Simulation summary

Within ωB97M-V//ωB97X-D3(BJ), gaseous Cl2O (name: dichlorine monoxide) is found to have a cation relaxation energy (E$_{relaxed}$ − E$_{neutral}$ geometry) of -0.12 eV and a change in the anion's energy on relaxing from the neutral's geometry (the anion is much stretched) of -1.50 eV.
gaseous BBr3(py) (name: tribromo(pyridine)boron) was studied in ωB97M-V//ωB97X-D3(BJ), where its cation relaxation energy (E$_{relaxed}$ − E$_{neutral}$ geometry) equals -0.53 eV and its energy of the optimised anion relative to the vertically formed anion equals -0.33 eV.